Simulation summary

formula, space group, case, method, largest local magnetic moment (spin contribution) [Bohr magnetons]
Sr2MnFeO6, P4/mmm, +1.5% biaxial strain in the (001) plane, DFT-PBE, 3.453
F18 Li6 Mn2 Ti1, No. 164, -, DFT-r2SCAN, 2.820
O8 Ta1 Ti1 V2, No. 8, -1% biaxial strain in the (001) plane, PBEsol0, 1.355
B3 Co1 Li3 O7, No. 2, -, DFT-r2SCAN, 2.690